Computed values

Fe3ZnAl4 (P4/mmm) by PBEsol (remark: doubtful) → spin polarization P close to the Fermi level -8.89 %
Cr$_3$Ga$_4$ (C2/m), substitutional Sb on the Cr site (Sb$_{\mathrm{Cr}}$) (next to 5 Cr and 7 Ga), 1/18 substitution by r²SCAN+rVV10 → spin polarization P close to the Fermi level 3.90 %, net spin magnetization integrated over the cell 56.67 μ_B, maximum spin magnetic moment on a single atom 3.584 μ_B
Tl$_2$VF$_6$ (Fm$\bar{3}$m), neutral F interstitial (F$_{\mathrm{i}}$), simulation box of 36 atoms by r²SCAN+rVV10 → spin polarization P close to the Fermi level 97.65 %, net spin magnetization integrated over the cell 3 μ_B, maximum spin magnetic moment on a single atom 0.749 μ_B
CoAl$_2$F$_9$ (P$\bar{3}$m1) by r²SCAN → spin polarization P close to the Fermi level -100 %, maximum spin magnetic moment on a single atom 3.236 μ_B
Pd7Au (Fm-3m), Co substituting for Pd (next to 2 Au and 10 Pd), 14.3% Co by LDA (VWN) (remark: doubtful) → spin polarization P close to the Fermi level -41.85 %, net spin magnetization integrated over the cell 4.016 μ_B
Co2PdNi (P3m1) by OFR2 → spin polarization P close to the Fermi level -61.76 %, maximum spin magnetic moment on a single atom 1.912 μ_B
EuAgP (P6$_3$/mmc), neutral interstitial N (N$_{\mathrm{i}}$), simulation box of 24 atoms by PBEsol → spin polarization P close to the Fermi level 97.64 %, net spin magnetization integrated over the cell 54.97 μ_B, maximum spin magnetic moment on a single atom 6.772 μ_B
GdNiAl$_4$Ge$_2$ (R$\bar{3}$m) by BEEF-vdW (remark: doubtful) → spin polarization P close to the Fermi level -17.27 %
RhNi$_4$Cu$_4$ (I4/mmm), (001)-oriented surface, 7.0 Å thick by r²SCAN (remark: doubtful) → spin polarization P close to the Fermi level -67.77 %
Cr$_2$MoVN$_4$ (P$\bar{6}$m2), substitutional Al on the Cr site (Al$_{\mathrm{Cr}}$), dopant: Al, 12.5% by r²SCAN (remark: doubtful) → spin polarization P close to the Fermi level -13.58 %, maximum spin magnetic moment on a single atom 2.400 μ_B
VSnPt2Se8 (C2/m) by HSE06 (remark: doubtful: differences from other cells or methods may come from unequal k-meshes, smearings or other settings) → spin polarization P close to the Fermi level 10.93 %
Rb$_2$CrF$_6$ (Fm$\bar{3}$m) by r²SCAN → spin polarization P close to the Fermi level 100 %